Computed values

Ca$_2$CoNi$_3$P$_4$ in P$\bar{4}$m2, neutral V$_\text{Co}$ defect, pure-element reservoirs, 40-atom supercell | DFT (r2SCAN) | formation energy E$_f$ 0.94 eV
SnPt$_3$S$_4$Se$_4$ in P3m1, neutral V$_\text{Se}$ defect (site 2 of 4), simulation box of 36 atoms | HSE06+D3(BJ) | computed largest gap near E$_F$ 0.278 eV | computed E$_{LUMO}$ − E$_{HOMO}$ 0.278 eV
Au2CuZn4 in R-3m | PET-OMat-S (machine-learned potential) | E$_{form}$ -0.17 eV per atom
(110)-oriented Y$_2$NiZn surface in P4/mmm, film thickness 7.2 Å | DFT (r2SCAN) | surface energy γ 1.21 J m⁻²
MgHgS2 in Cm | DFT (PBEsol) | K$_0$ 58 GPa
MgYSc$_4$Se$_8$ in R3m | DFT-LDA | mean density of states in a window of roughly ±0.4 eV centred on E$_F$ 0.521 states/eV per atom
(11$\bar{2}$0)-oriented SnGe$_4$Se$_2$Te$_3$ surface in R3m, film thickness 6.2 Å | DFT (PBEsol) (remark: doubtful: the cell's symmetry or starting geometry may have kept it from a lower structure) | IP 4.73 eV
NbW3Se6Te2 in P3m1, neutral W-on-Te antisite (site 2 of 2), 36-atom cell, from the pure elements | SevenNet-0 (machine-learned potential) (remark: doubtful: it includes the strain energy of another functional's geometry) | formation energy E$_f$ 2.83 eV
KFeAgF$_6$ in C2 | DFT (r2SCAN) | maximum spin magnetic moment on a single atom 4.069 μB
Heusler NbCo2Al in Fm-3m, Cd substituting for Nb, 1 in 8 | DFT (PBEsol) | mean density of states in a window of roughly ±0.4 eV centred on E$_F$ 0.572 states/eV per atom | spin polarization near the Fermi level 15.79 % | net μ$_{spin}$ per cell 12.82 μB | maximum spin magnetic moment on a single atom 0.890 μB
(101)-oriented Ir$_2$PdGa$_3$ surface in P4/mmm, film thickness 11.2 Å | DFT (PBEsol) | mean density of states in a window of roughly ±0.2 eV centred on E$_F$ 0.396 states/eV per atom
InAl$_3$N$_3$P in P3m1, S$_\text{P}$ defect, substitution level 1/4 | r²SCAN+SOC | mean density of states in a window of roughly ±0.4 eV centred on E$_F$ 0.062 states/eV per atom